Compound	System	Method	Remark	C_Q(¹⁷O) [MHz]
glassy InGaZnO4	O atom (bonded to 1 In, 1 Ga and 2 Zn; to 2 In and 1 Zn without the defect; 3.45 Å from the defect) at interstitial H (charge -1; as a hydroxyl; nearest metals Zn at 2.1 Å, Ga at 2.4 Å, In at 2.5 Å, Zn at 2.6 Å and Zn at 2.7 Å)	LAK on r²SCAN geometries	such values missed their lab check; a learned potential made the glass; metals trap two of the electrons, and in HSE06 such forms are almost never as stable as charge +1; includes a lasting rearrangement of the glass	-1.21